Task: estimate the DFT-HSE06 result for arsenic replacing a dangling-bond silicon atom back-bonded to three oxygen atoms close to the interface of SiO2 with the polar surfaces of 4H-SiC (4.6 Å inside the amorphous SiO2 layer from interface 1, which it forms with the Si face ((0001)) of 4H-SiC) (remark: one site in one model; shallow levels aren't counted).
Answer: most stable charge state from the VBM to the CBM of 4H-SiC 0.00 e